Computed values

Within HSE06@PBE, Cd2Zr2P3Cl3 (space group C2/m, no. 12) is found to have a calculated band gap of 1.6 eV.
Within GGA-PBE, a slab cut parallel to the (110) plane of gallium arsenide (roughly 10 Å in thickness, outermost As sites occupied by P) is found to have a calculated band gap of 0.9 eV.